Computed values

With LAK + Boltzmann transport with a constant mean free path, we obtain for D0a TaNi3 (r2SCAN-optimized geometry with lattice parameters a < c < b) (remark: the same calculation in r2SCAN missed its lab check; so anisotropic that a polycrystal's value can lie far from the mean) an ordinary weak-field Hall coefficient at 295 K (negative if electron-like) (field along a) of 3.29 ×10⁻¹⁰ m³/C, an ordinary weak-field Hall coefficient at 295 K (negative if electron-like) (field along b) of -0.252 ×10⁻¹⁰ m³/C, an ordinary weak-field Hall coefficient at 295 K (negative if electron-like) (field along c) of 0.097 ×10⁻¹⁰ m³/C and an ordinary weak-field Hall coefficient at 295 K (negative if electron-like) (averaged over directions) of 1.04 ×10⁻¹⁰ m³/C.